Calculated properties

With PBEsol, we obtain for the band of the Si-O stretch of OH bonded to Si (the 2nd highest in wavenumber of 3 such; one mode per cell) at the reacting site after the step O-SiHCl2* + H2O → O-SiHCl(OH)* + HCl (earlier: SiHCl3 binds at O-H and loses Cl as HCl) on amorphous SiO2 with 4.1 OH per nm² (1.5 nm² cell) (remark: not checked against measurements; one small patch, and a learned potential made the glass; the product may have lower forms) an out-of-plane IR intensity per cell of 23 km/mol.
With PBEsol, we obtain for the band of the symmetric N-H stretch of NH2 bonded to Si (one mode per cell) at the reacting site after the step NH3(g) → NH2* + H* (at the two atoms of one dimer (bare Si and bare Si)) on clean 2×1-reconstructed Si(001) surface (computational cell 2.4 nm² in area) (remark: not checked against measurements; the product may have lower forms; rough, from few k-points) an absolute IR intensity A per cell (E ∥ surface, both directions summed) of 8.5 km/mol.